DFT results

Calculations on the gas-phase dissociative electron attachment e⁻ + AlMe2(SMe) → AlMe2 + SMe⁻ with PBE0-D3(BJ)//ωB97X-D3(BJ) (remark: not checked against measurements) yield a thermochemical threshold energy at 0 K of 2.11 eV. With r2SCAN+rVV10, we obtain for Co ad-cluster of 4 atoms on Al(111) (most stable isomer lying flat on the surface) a shortest Co-Co distance within the cluster of 2.36 Å, a shortest distance to a surface Al atom of 2.36 Å, a net Hirshfeld spin moment on the cluster of 6.8 μB and an adhesion energy against the free cluster frozen in this shape (positive if bound) of 8.24 eV. With r2SCAN+rVV10, we obtain for a gain peak (mostly the umbrella of CH3 bonded to N) in the infrared difference spectrum (after less before, reacting groups only, field normal to the surface, 20 cm-1 line width) of the step SiMe3(NMe2) → SiMe3* + NMe2* on clean Si(100)-p(2×2) with buckled dimers (slab model with a cell area of 1.2 nm²) (remark: the product may have lower forms) a harmonic wavenumber of 1453 cm-1. With HSE06 on r2SCAN geometries, we obtain for a Zn atom (bonded to 4 O; 3.87 Å from the defect) at an O vacancy holding one H (charge -1; as H on metal; the missing O was bonded to 1 In, 1 Ga and 2 Zn; nearest metals Zn at 2.0 Å, Ga at 2.0 Å, In at 2.1 Å, Zn at 2.3 Å and Zn at 3.4 Å) in amorphous 1:1:2 indium-gallium-zinc oxide (remark: such values missed their lab check; a learned potential made the glass; it may ionize in a larger cell; metals trap two of the electrons, and in HSE06 such forms are almost never as stable as charge +1) a quadrupole coupling C_Q of ⁶⁷Zn of 18.0 MHz. With DFT (r2SCAN), we obtain for an isolated [001] nanowire with a diameter of 0.62 nm, made of platinum monosilicide [Pnma] (12-atom Pt6Si6 repeat unit) (remark: partly reconstructed from the ideal cut) a density of states at the Fermi level (broadened, with the Fermi level inside its gap) of 0.105 states/(eV atom). Calculations on the reaction of adsorbed MoO2(NH2)Br2 to form adsorbed MoO2(HBr)(NH)Br at the molybdenum/nitrogen-terminated (001) face of beta-phase Mo2N with harmonic transition-state theory on r2SCAN+rVV10//rev-vdW-DF2 (remark: the same calculation in rev-vdW-DF2 missed its lab check on barriers) yield a log10 of the forward rate constant in s⁻¹ (200 °C) of -2.7, a log10 of the forward rate constant in s⁻¹ (300 °C) of 0.1, a log10 of the forward rate constant in s⁻¹ (400 °C) of 2.1 and a log10 of the backward rate constant in s⁻¹ (300 °C) of 12.8. Calculations on the gas-phase dissociative ionization e⁻ + TaMe5 → TaMe4⁺ + CH3 + 2 e⁻ with B2GP-PLYP-D3(BJ)//ωB97X-D3(BJ) (remark: not checked against measurements) yield a thermochemical threshold energy at 0 K of 8.00 eV. Calculations on amorphous FeSi2 (a-FeSi2) (melt-quenched, begun with parallel moments) with r2SCAN on PBEsol geometries (remark: some moments ended antiparallel, which may not be the lowest order; this functional tends to overestimate metals' moments; a learned potential made the glass) yield a mean size of an atom's magnetic moment of 0.08 μB and a largest size of an atom's magnetic moment of 1.26 μB. Calculations on GaN (wurtzite), Gd content 4.17% of cation sites (fully relaxed, single Ga46Gd2N48 SQS) with DFT-LDA (remark: not checked against measurements) yield a lattice constant a of 3.179 Å and a lattice constant c of 5.168 Å. With DFT (PBEsol), we obtain for Sb interstitial migration in diamond (carbon) (path: the lowest for long-range travel, charge 0) a migration barrier of 5.66 eV. Calculations on the reaction Ru(dmbd)(CO)3 → Ru(dmbd)(CO)2* + CO* (dissociative adsorption; dmbd = 2,3-dimethylbutadiene) on Pt(111), with a quarter layer of O in fcc hollows (2×2) (1.07 nm² cell) with r2SCAN+rVV10 (remark: not checked against measurements) yield an adsorption energy before reaction (negative if bound) of -1.73 eV and a reaction energy (from the separated reactants to the product) of -2.41 eV. With PBE0-D3(BJ)//ωB97X-D3(BJ), we obtain for the gas-phase ion-pair formation e⁻ + SnH3F → SnH3⁺ + F⁻ + e⁻ (remark: not checked against measurements) a thermochemical threshold energy at 0 K of 9.28 eV. With r2SCAN+rVV10, we obtain for an N atom (bonded to 2 C and Mo; accepting an H bond from O; one of 2 alike) of intact adsorbed Mo(NMe2)4 on amorphous Al2O3 bearing 7.2 OH groups per square nanometer (surface concentration Γ = 0.90 nm⁻²) (remark: one small patch, and a learned potential made the glass; the surface is metastable, as it has a lower form; at best metastable, as a reacted form is lower) a bond length N-C of 1.46 Å, a bond length N-Mo of 1.97 Å, a hydrogen-bond length from H to its acceptor (accepted from O) of 2.35 Å and a height above the adsorbate-free surface's top heavy atom of 1.8 Å. With PBEsol on r2SCAN+rVV10 geometries, we obtain for a shorted capacitor of tetragonal (P4mm) BaTiO3 (001) between TiN(001) electrodes (17 cation planes thick, ending in BaO, rock-salt TiN strained to fit the film, abrupt single-domain model) (remark: not checked against measurements; the electrode is strained by up to 6.1%; carriers spilled into the film in r2SCAN+rVV10, so barriers and fields reflect a pinned band edge, not the interface) an out-of-plane electric field in the film (negative if it opposes the polarization) of 1.5 MV/cm. With harmonic transition-state theory on RPBE//rev-vdW-DF2, we obtain for the dissociation of adsorbed MoBr2 into adsorbed MoBr and Br on Mo(321) a log10 of the forward rate constant in s⁻¹ (200 °C) of 11.9, a log10 of the forward rate constant in s⁻¹ (300 °C) of 12.0, a log10 of the forward rate constant in s⁻¹ (400 °C) of 12.0 and a log10 of the backward rate constant in s⁻¹ (300 °C, per site at unit coverages) of 8.2. Calculations on the band of the skeletal bend at Hf bonded to three Cl and two O (mixed with the antisymmetric Hf-O stretch of O bonded to four Hf; antisymmetric Hf-O stretch of O bonded to three Hf; the lower in wavenumber of 2 such; one mode per cell) at the reacting site after the step HfCl4 → HfCl3* + Cl* on bare m-HfO2(-111) (slab model with a cell area of 1.3 nm²) with DFT (PBEsol) (remark: such values missed their lab check in r2SCAN+rVV10; the product may have lower forms; less sure, as it couples to atoms that were held) yield a harmonic wavenumber of 448 cm-1. Calculations on an O atom (bonded to 3 In and 1 Zn; 2.70 Å from the defect) at interstitial H (charge -1; as a hydroxyl; nearest metals In at 2.5 Å, In at 2.7 Å, Ga at 2.8 Å, In at 2.8 Å and In at 2.9 Å) in amorphous 2:2:1 indium-gallium-zinc oxide with HSE06 on r2SCAN geometries (remark: such values missed their lab check; a learned potential made the glass; metals trap two of the electrons, and in HSE06 such forms are almost never as stable as charge +1) yield a quadrupole coupling C_Q of ¹⁷O of 2.06 MHz. With rev-vdW-DF2, we obtain for the dissociation of star-shaped C4* into CCC* and C* on Rh(211) (star-C4: three bare carbon atoms around a fourth) a C-C distance in the transition state (breaking bond) of 1.85 Å, a magnitude of the transition state's imaginary frequency (rigid slab) of 389 cm-1, a net Bader charge on the adsorbate in the transition state of -1.14 e and a zero-point correction to the forward barrier of -0.06 eV. With transition-state theory on optB88-vdW//r2SCAN+rVV10, we obtain for the reaction [C5H7O2]* + Ti(NMe2)4 → NMe2* + [C5H7O2]Ti(NMe2)3 (Ti(NMe2)4 = tetrakis(dimethylamido)titanium) at a full inhibitor layer of acetylacetone (enol) (bound by Hacac + NH2* → C5H7O2* + NH3; 3.4 per nm²), less one molecule per cell, on amorphous Si3N4 with 4.3 NH2 and 4.3 NH per nm² (1.16 nm² cell, gas at 10 Pa) (remark: not checked against measurements; from a constrained structure, not a true saddle; its edge-sharing tetrahedra may be unusually reactive; one patch of a glass that a learned potential made; the slab has a lower form; with estimated vibrations) a log10 of the rate constant of the reaction from the adsorbed state in s⁻¹ (250 °C) of -23.7. With transition-state theory on optB88-vdW//r2SCAN+rVV10 (no better than guessing on published processes), we obtain for the initial uptake of bis(ethylbenzene)molybdenum after the inhibitor bis(dimethylamino)dimethylsilane (100 Pa; a layer with a one-molecule gap in each cell wherever it stays) on adsorbate-free TiN(100) paired with non-crystalline SiO2 bearing 4.1 OH per square nanometre (at 10 Pa precursor) (remark: r2SCAN+rVV10 missed its lab check on sticking probabilities; first steps on ideal surfaces, not a film's selectivity; one patch of a glass that a learned potential made; the slab has a lower form; this approach missed its lab check on selectivity; uptake on SiO2 is rough; uptake on TiN(100) is rough) a log10 of the uptake rate on TiN(100) over that on SiO2 (150 °C) of 21.1, a log10 of the uptake rate on TiN(100) over that on SiO2 (250 °C) of 18.2 and a log10 of the uptake rate on TiN(100) over that on SiO2 (350 °C) of 12.4. With LAK on r2SCAN geometries, we obtain for a Ga atom (bonded to 4 O; 3.61 Å from the defect) at interstitial H (charge -1; as a hydroxyl; nearest metals Ga at 2.5 Å, In at 2.7 Å, In at 2.9 Å, In at 2.9 Å and Zn at 3.0 Å) in amorphous InGaZnO4 (remark: such values missed their lab check; a learned potential made the glass; it may ionize in a larger cell; metals trap two of the electrons, and in HSE06 such forms are almost never as stable as charge +1; includes a lasting rearrangement of the glass) a quadrupole coupling C_Q of ⁷¹Ga of 25.5 MHz. Calculations on H on O's site in a stack of amorphous HfO2 between Ti3AlC(001) electrodes (1.8 Å from the electrode's outer plane at interface 1, at a site bonded to 1 Al + 2 Hf, 7.2×10¹³ per cm²) with DFT (r2SCAN) (remark: one site in one model; the oxide holds a little charge at the Fermi level; only its sign was checked against measurements) yield a shift of the electron barrier (positive if the effective work function rises) of -0.04 eV. Calculations on the elementary step CH3C(C)CH2* + * → CH2CC* + CH3* on Al-terminated RuAl(100) with harmonic transition-state theory on optB88-vdW//rev-vdW-DF2 (remark: the same calculation in rev-vdW-DF2 missed its lab check on barriers; a stray imaginary mode, so a lower structure may lie near) yield a log10 of the forward rate constant in s⁻¹ (200 °C) of -0.8, a log10 of the forward rate constant in s⁻¹ (300 °C) of 1.7, a log10 of the forward rate constant in s⁻¹ (400 °C) of 3.4 and a log10 of the backward rate constant in s⁻¹ (300 °C, per site at unit coverages) of 2.3. Calculations on the band of the in-plane vibration of H bonded to three Ru (the lower in wavenumber of 2 such; 26 modes per cell) on Ru(0001), with a full layer of H in fcc hollows (slab model with a cell area of 1.0 nm²) with DFT (PBEsol) (remark: such values missed their lab check in r2SCAN+rVV10) yield a harmonic wavenumber (intensity-weighted mean) of 902 cm-1.